Simulation summary

Crystal & Case & Functional & Remark & ¹⁷O quadrupole coupling constant (C_Q) [MHz] & EFG tensor asymmetry \\
\hline
low-density amorphous InGaZnO₄ (5.53 g/cm³) & O atom (bonded to 2 In and 1 Ga at 1.83 to 2.18 Å), quenched structure 7, no defects & DFT-r2SCAN & such values missed their lab check; a learned potential made the glass & 4.44 & 0.59 \\